When Mg2TeO5 [C2/c, no. 15] is calculated with diffusion Monte Carlo on cohesion (with LDA's fixed nodes, against r2SCAN), the correction by diffusion Monte Carlo to the cohesive energy is -0.20 eV per atom.
When RbIO3 [R3m, no. 160] is calculated with diffusion Monte Carlo on cohesion (with LDA's fixed nodes, against r2SCAN+rVV10), the correction by diffusion Monte Carlo to the cohesive energy is -0.25 eV per atom.
We ran diffusion Monte Carlo on cohesion (with LDA's fixed nodes, against r2SCAN) on MgBe2As2 [P-3m1] and found that its correction by diffusion Monte Carlo to the cohesive energy is -0.23 eV per atom.
We ran diffusion Monte Carlo on cohesion (with LDA's fixed nodes, against r2SCAN+rVV10) on α-MgCl2 [R-3m, no. 166] and found that its correction by diffusion Monte Carlo to the cohesive energy is -0.13 eV per atom.
We ran diffusion Monte Carlo on cohesion (with LDA's fixed nodes, against r2SCAN) on Be3As2 [I-42d, no. 122] and found that its correction by diffusion Monte Carlo to the cohesive energy is -0.29 eV per atom.
We ran diffusion Monte Carlo on cohesion (with LDA's fixed nodes, against r2SCAN+rVV10) on NaLaS2 [I41/amd, no. 141] and found that its correction by diffusion Monte Carlo to the cohesive energy is -0.03 eV per atom.
We ran diffusion Monte Carlo on cohesion (with LDA's fixed nodes, against r2SCAN+rVV10) on CH3I [Pnma, no. 62] and found that its correction by diffusion Monte Carlo to the cohesive energy is 0.01 eV per atom.
When BaMg2Sb2 [P-3m1, no. 164] is calculated with diffusion Monte Carlo on cohesion (with LDA's fixed nodes, against r2SCAN), the correction by diffusion Monte Carlo to the cohesive energy is -0.09 eV per atom.